Simulation summary

hexafluoroacetylacetone (enol form) adsorbed on clean Cu(100), undissociated, 0.99 molecules/nm² / r2SCAN+rVV10 / shortest adsorbate–surface C–Cu distance: 2.00 Å / shortest adsorbate–surface O–Cu distance: 1.98 Å / maximum adsorption-induced C–O bond length change: 0.134 Å / largest C-C bond length change, adsorbed minus free molecule: 0.103 Å / maximum adsorption-induced O–H bond length change: -0.021 Å